Within PET-OMat-S (machine-learned potential), rhombohedral Ni$_2$CuSn$_4$(10-11) [R-3m, rhombohedral] (film thickness 10.7 Å) is found to have a surface energy γ of 0.76 J/m2.

tetragonal Sr$_4$Mg$_5$La [P4/mmm, tetragonal] was studied in DFT-PBEsol, where its electronic DOS in a window of about ±0.2 eV centered on the Fermi energy equals 0.886 states/eV per atom, its Hill-averaged shear modulus G$_H$ equals 14.90 GPa, its Young's modulus (Voigt–Reuss–Hill average) equals 36.92 GPa, its elastic tensor component C$_{11}$ equals 33.65 GPa, its elastic tensor component C$_{12}$ equals 19.96 GPa and its elastic tensor component C$_{13}$ equals 18.04 GPa.

rhombohedral BaCa$_2$Zn$_2$Ga$_2$ [R-3m, rhombohedral] was studied in DFT-HSE06, where its electronic DOS in a window of about ±0.4 eV centered on the Fermi energy equals 0.346 states/eV per atom.

Within DFT-r2SCAN, a neutral Ga-on-Sb antisite (site 2 of 3) in In3Ga3PSb5 [Pmm2] (24-atom cell) is found to have an average outward relaxation of the first-neighbor shell around the defect of -0.167 Å and a max. displacement of host atoms of 0.208 Å.

LaRuCoB2 [I-4m2] was studied in DFT-HSE06, where its electronic DOS in a window of about ±0.2 eV centered on the Fermi energy equals 0.151 states/eV per atom.

Within DFT-r2SCAN, tetragonal Th2CuAgAs2O2 [P-4m2] is found to have a volume of 17.5 Å³/atom.

Within DFT (LDA), monoclinic Pd$_3$Au$_2$SnAs$_2$ [Cm, monoclinic] (remark: doubtful: it includes the strain energy of another functional's geometry) is found to have a ΔH$_f$ of -0.21 eV per atom.

Fe incorporated on the Mg sublattice (FeMg) in orthorhombic magnesium aluminum oxide (MgAl$_2$O$_4$) [Cmcm, orthorhombic] (on 1 of 6 sublattice sites) was studied in PBEsol+U, where its computed E$_{gap}$ (HOMO-LUMO) equals 3.322 eV.

W incorporated on the Nb sublattice (WNb) in cubic Nb$_2$Ru$_6$B [Fm-3m, cubic] (on 1 of 8 sublattice sites) was studied in DFT-r2SCAN, where its lattice constant a equals 7.892 Å, its average distance from the dopant site to its 12 nearest neighbors equals 2.762 Å and its volume change per atom equals -0.330 %.

Within SevenNet-0 (machine-learned potential), Hf2TiVO8 [Imm2] is found to have a highest phonon frequency at q = 0 for the cell used in the calculation of 747.5 1/cm.

tetragonal Ti$_5$Au$_2$Al(100) [I4/mmm, tetragonal] (film thickness 10.0 Å) was studied in DFT-PBEsol, where its computed bandgap equals 0.00 eV.

trigonal Ir$_5$Pd(10-10) [P-3m1, trigonal] (film thickness 9.4 Å) was studied in PET-OMAD-S (machine-learned potential), where its surface energy γ equals 2.86 J/m2.

The (10-10) surface of Ca2MgAg3 [P-3m1] (13.0 Å film) was studied in BEEF-vdW (remark: doubtful: it includes the strain energy of another functional's geometry), where its surface energy γ equals 0.72 J/m2.

A neutral Ti monovacancy (VTi) (site 4 of 4) in rhombohedral Ti$_4$WAl$_2$C$_3$ [R3m, rhombohedral] (supercell size: 40 atoms, reference: pure elements) was studied in optB86b-vdW (remark: doubtful: it includes the strain energy of another functional's geometry), where its formation enthalpy equals 5.28 eV.

trigonal TiPt$_4$Se$_5$Te$_5$ [P3m1, trigonal] was studied in MS0, where its electronic DOS in a window of about ±0.4 eV centered on the Fermi energy equals 0.357 states/eV per atom, its spin polarization near the Fermi level equals 8.63 % and its highest spin magnetic moment among all atomic sites equals 0.131 Bohr magnetons.

Within DFT (LDA), cubic LaYPdCu(110) [F-43m, cubic] (film thickness 10.0 Å) is found to have a WF of 3.09 eV.

Within AK13, As incorporated on the N sublattice (AsN) (site 1 of 4) in monoclinic Ba$_2$TaN$_3$ [C2/c, monoclinic] (on 1 of 12 sublattice sites) is found to have a computed largest gap near E$_F$ of 2.152 eV and a computed E$_{gap}$ (HOMO-LUMO) of 2.152 eV.

Within DFT-PBEsol, Bi incorporated on the In sublattice (Bi$_\text{In}$) in wolframite-type indium orthovanadate [P2/c, monoclinic] (on 1 of 4 sublattice sites) is found to have a substitutional energy of 0.86 eV.

As substituting for Te (3-fold site) in Rb2Cu2HfTe4 [C2/m] (12.5% As) was studied in SOGGA (remark: doubtful), where its electronic DOS in a window of about ±0.4 eV centered on the Fermi energy equals 0.232 states/eV per atom.

orthorhombic Fe$_3$PdNi$_4$ [Pmma, orthorhombic] was studied in r²SCAN+rVV10, where its electronic DOS in a window of about ±0.4 eV centered on the Fermi energy equals 0.647 states/eV per atom, its spin polarization near the Fermi level equals -57.32 % and its highest spin magnetic moment among all atomic sites equals 3.146 Bohr magnetons.

trigonal TaCr$_2$S$_6$ [P-31m, trigonal] was studied in rev-vdW-DF2, where its electronic DOS in a window of about ±0.4 eV centered on the Fermi energy equals 0.467 states/eV per atom, its spin polarization near the Fermi level equals 65.49 % and its highest spin magnetic moment among all atomic sites equals 2.447 Bohr magnetons.

monoclinic AgInSeSO8 [Cm] was studied in PBEsol+D3 (remark: doubtful: it includes the strain energy of another functional's geometry), where its mixing enthalpy with respect to C2/m AgInSe$_2$O$_8$ and C2/m AgInS$_2$O$_8$ equals 2.751 meV per atom.

monoclinic ordered In$_{0.25}$Al$_{0.75}$Sb(010) [Cm, monoclinic] (film thickness 6.6 Å) was studied in HSE12, where its ionization potential equals 5.36 eV.

tetragonal MgSc$_4$Ag$_5$(101) [P4/mmm, tetragonal] (film thickness 9.8 Å) was studied in r²SCAN+D3(BJ)-ATM, where its electronic DOS in a window of about ±0.2 eV centered on the Fermi energy equals 0.822 states/eV per atom.

monoclinic Zr$_3$Cr$_2$N$_5$(100) [C2/m, monoclinic] (film thickness 17.5 Å) was studied in DFT-r2SCAN, where its computed bandgap equals 0.00 eV.

Ga incorporated on the Se sublattice (GaSe) in monoclinic YSeO$_3$F [P2$_1$/c, monoclinic] (on 1 of 4 sublattice sites) was studied in DFT-HSE06, where its computed largest gap near E$_F$ equals 4.184 eV, its computed E$_{gap}$ (HOMO-LUMO) equals 1.466 eV, its total spin magnetic moment of the cell equals 1 Bohr magnetons and its highest spin magnetic moment among all atomic sites equals 0.286 Bohr magnetons.

Within DFT-HSE06, SnSi2Ge3C2 [Pmm2] (remark: doubtful: it includes the strain energy of another functional's geometry) is found to have a ΔH$_f$ of 0.60 eV per atom.

Au incorporated on the Cu sublattice (AuCu) in tetragonal Cu$_6$GaO$_8$ [I4/mmm, tetragonal] (on 1 of 12 sublattice sites) was studied in DFT-PBEsol, where its substitutional energy equals 1.33 eV.

Within v2-sregTM, Au incorporated on the Pt sublattice (AuPt) in hexagonal Pt$_2$Ni$_3$Cu$_5$ [P-6m2, hexagonal] (doped with 25% gold) (remark: doubtful) is found to have a spin polarization near the Fermi level of -20.60 % and a total spin magnetic moment of the cell of 1.23 Bohr magnetons.

orthorhombic SrAuZn [Pnma, orthorhombic] was studied in r²SCAN+D3(BJ), where its electronic DOS in a window of about ±0.4 eV centered on the Fermi energy equals 0.550 states/eV per atom.

W incorporated on the vanadium sublattice (W$_\text{V}$) (9-fold site) in orthorhombic MgV$_4$O$_{10}$ [Amm2, orthorhombic] (on 1 of 12 sublattice sites) was studied in DFT-PBEsol, where its substitutional energy equals 1.99 eV.

A neutral Pd monovacancy (VPd) in tetragonal MgPd$_2$Cu [P4/mmm, tetragonal] (supercell size: 32 atoms, reference: pure elements) was studied in DFT-HSE06 (remark: doubtful: it includes the strain energy of another functional's geometry), where its formation enthalpy equals 1.72 eV.